Computed values

PBEsol+D3(BJ) predicts that a (0 1 0)-oriented ordered Sn0.5Si0.5O2 surface (Cmmm, no. 65) (12.9 Å film) has an electron affinity of 5.66 eV.
MS-PBEl gives a (0 0 1)-oriented IrB2 surface (Pmmn, no. 59) (8.0 Å film) a vacuum work function of 4.22 eV.
HSE03 gives ScZr4N4 (I4/m, no. 87) a DOS within ~0.4 eV of E_F of 0.313 states/eV per atom.
DFT (PBEsol) gives a neutral Sn vacancy in URhSn (P-62m) (27-atom cell) a mean radial displacement of the defect's first coordination shell (positive outward) of 0.013 Å and a largest displacement magnitude among host-lattice atoms of 0.215 Å.
EV93 predicts that YInN2 (Pmmm) has a CBM effective mass of 0.17 m_0.
HSE06 hybrid DFT predicts that a (0 0 1)-oriented Ti2Rh surface (Cmcm, no. 63) (6.5 Å film) (remark: doubtful: it includes the strain energy of another functional's geometry) has a specific surface energy of 2.15 J m⁻².
HSE06 hybrid DFT gives a (10-11)-oriented hexagonal La2O3 surface (P-3m1, no. 164) (5.9 Å film) a mean distance to the closest neighbouring atom of 2.271 Å, a slab thickness d between the centres of the outermost atoms of 4.554 Å and a min. internuclear distance of 2.211 Å.
DFT-LDA gives substitutional iridium on the cobalt site in ScRu2CoGa4 (R-3m, no. 166) (1 in 4) a DOS within ~0.4 eV of E_F of 0.428 states/eV per atom.
HSE06 hybrid DFT predicts that substitutional platinum on the iridium site in Mg3TaIr4 (P4/mmm, no. 123) (1 in 16) (remark: doubtful: it includes the strain energy of another functional's geometry) has an energy of substitution of -0.44 eV.
DFT (PBEsol) predicts that a (1 0 0)-oriented orthorhombic LiInS2 surface (10.3 Å film) has an electron affinity of 4.24 eV.
BEEF-vdW predicts that substitutional silicon on the arsenic site in Sb4AsTe7 (P-3m1, no. 164) (1 in 4) has an energy of substitution of 0.13 eV.
DFT-LDA predicts that a (10-11)-oriented HgBi2 surface (P-3m1, no. 164) (9.4 Å film) has a DOS within ~0.2 eV of E_F of 0.355 states/eV per atom.